Computed values

Calculations on monoclinic Ni3Co3Fe4Mn2 (Pm) with GGA-PBEsol (remark: doubtful) yield a unit-cell edge length a of 4.917 Å, a lattice constant b of 2.453 Å and a cell parameter along the c axis of 10.73 Å. Calculations on tetragonal Mn3WTi2 (P4/mmm) with r²SCAN yield a heat of formation of -0.08 eV per atom. With WC, we obtain for orthorhombic TaSi2C3 (110) (Cmc21) (14.7 Å thin film) (remark: doubtful: it includes the strain energy of another functional's geometry) a surface formation energy of 2.47 J m⁻². Calculations on a neutral H interstitial in Al2CO (I-42d) (32-atom cell) with r²SCAN yield a maximum atomic displacement in the host lattice of 0.162 Å. Calculations on tetragonal In2Ni2Ca (I4/mmm) with SevenNet-l3i5 (machine-learned potential) yield a volume per atom of 20.3 A^3/atom. Calculations on rhombohedral AgScTe2 (R3m) with DFT-LDA (remark: doubtful: it includes the strain energy of another functional's geometry) yield a heat of formation of -0.77 eV per atom. Calculations on orthorhombic AgAuSr (Pnma) with GGA-PBEsol yield a lowest ω_opt(Γ) (< 0 if imaginary) of 33.11 cm⁻¹. With r²SCAN, we obtain for a neutral C vacancy in Nb4V2CN5 (P3m1) (48-atom cell) an avg. 1NN radial relaxation around the defect (+ outward, − inward) of 0.015 Å and a maximum atomic displacement in the host lattice of 0.021 Å. With GGA-PBEsol, we obtain for an Al dopant on a Pt site in cubic PtRhSi (F-43m) (1/8 substitution) a mean density of states in a window of roughly ±0.4 eV centred on EF of 0.254 states/eV per atom. Calculations on Te substituting for Sb (next to 1 Mo, 1 P and 2 W) in WMoP2Sb2 (Cm) (8.33% Te) with r²SCAN yield a unit-cell edge length a of 12.04 Å, a lattice constant b of 3.290 Å, a cell parameter along the c axis of 5.448 Å, an average of the 4 shortest interatomic distances from the doping site of 2.724 Å and a relative change in volume per atom of 0.207 %. Calculations on a neutral N interstitial in La2Pt4GeSi3 (P-4m2) (30-atom cell) with r²SCAN yield a maximum atomic displacement in the host lattice of 0.645 Å. Calculations on the (111) surface of Pd2P (Fm-3m) (9.8 Å film) with BEEF-vdW yield a mean density of states in a window of roughly ±0.2 eV centred on EF of 0.591 states/eV per atom. Calculations on a two-dimensional crystal of orthorhombic ZnLiCl3 (Cmc21) (3-layer) with DFT-LDA yield a cleavage energy Ecl of 0.19 J m⁻². Calculations on trigonal Pd6Ca2As3 (P31m) with r2SCAN+SOC yield a mean density of states in a window of roughly ±0.4 eV centred on EF of 0.318 states/eV per atom. Calculations on a Ge dopant on a W site in 2H-WSe2 (P63/mmc) (1/18 substitution) with r2SCAN+D3(BJ) yield a total magnetization of the cell of 2 Bohr magnetons and a largest single-site spin moment (m_max) of 0.214 Bohr magnetons. Calculations on tetragonal ordered InP0.5As0.5 (110) (P4/mmm) (8.3 Å thin film) with r²SCAN yield a WF of 4.84 eV. Calculations on S substituting for O (6-fold site) in Ba2Lu2O5 (P4/mmm) (1 in 20) with r²SCAN yield a unit-cell edge length a of 4.310 Å, a cell parameter along the c axis of 8.599 Å, an average of the 2 shortest interatomic distances from the doping site of 2.427 Å and a relative change in volume per atom of 3.387 %. With MACE-MPA-0 (machine-learned potential), we obtain for a Cd dopant on a Bi site in hexagonal Bi2FeGd6 (P-62m) (1/6 substitution) a ΔE_sub of 1.60 eV. Calculations on monoclinic HgSn2PbSe4 (P2/m) with GGA-PBEsol yield a volume per atom of 25.9 A^3/atom. Calculations on a neutral Pd-site vacancy in hexagonal SnPdZr (P63/mmc) (calculated in a cell of 36 atoms) with HSE03 yield a mean density of states in a window of roughly ±0.4 eV centred on EF of 0.546 states/eV per atom. Calculations on hexagonal NaSe (P63/mmc) with HSE (remark: doubtful) yield a reciprocal of the direction-averaged inverse hole effective mass of 0.781 mₑ. Calculations on monoclinic InAlScYN4 (P2/m) with DD-RSH-CAM yield a calculated largest gap near EF of 2.778 eV and a calculated E_LUMO − E_HOMO of 2.778 eV. With HSE, we obtain for a neutral Te-on-P antisite defect in rhombohedral La2PTe (R3m) (28-atom supercell, elemental reference states) (remark: doubtful: it includes the strain energy of another functional's geometry) a formation energy of 0.17 eV. With GAM, we obtain for Ni2AgCu5 (Pmm2) (remark: doubtful: it includes the strain energy of another functional's geometry) a heat of formation of 0.13 eV per atom. Calculations on a Se dopant on a P site in triclinic Sc6P2Te3S (P-1) (1/6 substitution) with r²SCAN yield a ΔE_sub of -0.03 eV. Calculations on Ag substituting for Sr in Ba2SrTeO6 (R-3) (1 in 4) with mBJ yield a calculated largest gap near EF of 3.736 eV and a calculated E_LUMO − E_HOMO of 0.000 eV. With GGA-PBEsol, we obtain for tetragonal Al3NiCoRh (110) (P4mm) (6.2 Å thin film) a mean NN distance of 2.445 Å, a separation of the film's two opposite outermost atomic planes of 4.318 Å and a min. internuclear distance of 2.349 Å. With HSE, we obtain for hexagonal SnAuBa (11-20) (P63/mmc) (7.0 Å thin film) (remark: doubtful) a mean density of states in a window of roughly ±0.2 eV centred on EF of 0.822 states/eV per atom. With GGA-PBEsol, we obtain for MnRhCoZn (F-43m) a mean density of states in a window of roughly ±0.4 eV centred on EF of 0.951 states/eV per atom, a spin polarization near EF of 52.63 % and a largest single-site spin moment (m_max) of 2.678 Bohr magnetons. With PET-OMat-S (machine-learned potential), we obtain for the (0001) surface of EuCd2Sb2 (P-3m1) (7.4 Å film) a surface formation energy of 0.31 J m⁻². Calculations on monoclinic Zn2SrK2Se3S (Cm) with HSE yield a mean shortest distance from S to any other atom of 2.422 Å and a mean shortest distance from Se to any other atom of 2.453 Å. With r²SCAN, we obtain for a Te dopant on an As site in rhombohedral Co3AsO8 (R-3m) (1/4 substitution) (remark: doubtful) a ΔE_sub of 0.50 eV.